First-principles data

As₃Ga₅InSb₃ in P3m1 / DFT (r2SCAN) / lowest optical-branch frequency at the BZ center (negative for an imaginary mode): 31.99 cm⁻¹
intermetallic Sc₂MnNiAu₈ in I4/mmm / r2SCAN+rVV10 / magnetic moment: 0.4 μB/atom